Crystal & System & Functional & Remark & Result \\
\hline
OH-covered m-HfO$_{2}$($\bar{1}$11) (terminal hydroxyls: 2.3 nm⁻², bridging hydroxyls: 2.3 nm⁻²) & reaction O-H* + Ru(EtCp)2 → O-Ru(EtCp)* + EtCpH (Ru(EtCp)2 = bis(ethylcyclopentadienyl)ruthenium) at a full inhibitor layer of (dimethylamino)trimethylsilane (bound by SiMe3(NMe2) + H* → SiC3H9* + C2H7N; 3.1 per nm²), less one molecule per cell,, in-plane cell area 1.31 nm², pressure of the gas 10 Pa & transition-state theory on optB88-vdW//r2SCAN+rVV10 & not checked against measurements; the reference layer relaxed to a lower form; with estimated vibrations & Arrhenius activation energy of the reaction from the adsorbed state at 250 °C 2.00 eV; log10[k(250 °C)/s⁻¹] for the adsorbed precursor state reacting -6.1; log10 of the reaction probability per impingement at T = 250 °C -19.5 \\
clean TiN(100) surface & reaction MoCl5 → MoCl4* + Cl* at a full inhibitor layer of iodoethane (bound by EtI → C2H5* + I*; 1.7 per nm²), in-plane cell area 1.78 nm², pressure of the gas 10 Pa & transition-state theory on optB88-vdW//r2SCAN+rVV10 & not checked against measurements; its electronic state is in doubt; the inhibitors move aside, over an unknown barrier; with estimated vibrations & Arrhenius activation energy of the reaction from the adsorbed state at 400 °C 0.95 eV; log10[k(400 °C)/s⁻¹] for the adsorbed precursor state reacting 6.1; log10 of the reverse rate constant in s⁻¹ at 400 °C 7.2; log10(forward TOF / s⁻¹) at 400 °C, without the back reaction 4.1 \\
bare Cu(110) & reaction [C6H6N]* + MoO2Cl2 → Cl* + [C6H6N]MoO2Cl at a full inhibitor layer of aniline (bound by aniline → C6H6N* + ½ H2; 3.7 per nm²), 1.08 nm² cell, gas at 10 Pa & transition-state theory on r2SCAN+rVV10 & not checked against measurements; from a constrained structure, not a true saddle; the top may be a constrained point on the way into the layer; with estimated vibrations & Arrhenius activation energy of the reaction from the adsorbed state at 400 °C 0.44 eV; log10(A / s⁻¹) for the reaction from the adsorbed state at 400 °C 12.2; log10[k(400 °C)/s⁻¹] for the adsorbed precursor state reacting 8.9; log10 of the reaction probability per impingement at T = 400 °C -2.9 \\
a-SiO$_{2}$ (4.1 OH/nm²) & reaction O-H* + TiI4 → O-TiI3* + HI at a full inhibitor layer of (dimethylamino)trimethylsilane (bound by SiMe3(NMe2) + H* → SiC3H9* + C2H7N; 2.8 per nm²), less one molecule per cell,, in-plane cell area 1.45 nm², pressure of the gas 10 Pa & transition-state theory on HSE06-D3(BJ)//r2SCAN+rVV10 & not checked against measurements; one patch of a glass that a learned potential made; the slab has a lower form; with estimated vibrations & Arrhenius activation energy of the reaction from the adsorbed state at 400 °C 0.74 eV; log10[k(400 °C)/s⁻¹] for the adsorbed precursor state reacting 7.4; log10 of the reverse rate constant in s⁻¹ at 400 °C 9.5; base-10 logarithm of the product desorption rate constant in s⁻¹ at 400 °C 12.9; log10 of the reaction probability per impingement at T = 400 °C -4.9 \\